formula, case, functional, remark, Arrhenius E_a for molecular desorption at 250 °C [eV], base-10 logarithm of the Arrhenius A factor for non-dissociative desorption in s⁻¹ at 250 °C, decadic logarithm of the molecular desorption rate constant in s⁻¹ at 150 °C, decadic logarithm of the molecular desorption rate constant in s⁻¹ at 250 °C
Mo(110) (clean surface), "Mo(CO)6 adsorbed on a full inhibitor layer of methanethiol (bound by MeSH → CH3S* + ½ H2; 7.8 per nm²), less one molecule per cell,, 1.54 nm² surface unit cell", transition-state theory on r2SCAN+rVV10, not checked against measurements; with estimated vibrations, 0.37, 16.4, 12.0, 12.8